Computed values

[HSE06+D3(BJ)] O dangling bond (backed by three Hf) with added H near the interface of amorphous HfO2 on monolayer WS2, 1.9 Å deep in a-HfO2, measured from interface 1 (remark: one site in one model; shallow levels aren't counted; a lower structure may be missing): stable charge state q for all Fermi levels in the gap of the WS2 monolayer = 0.00 e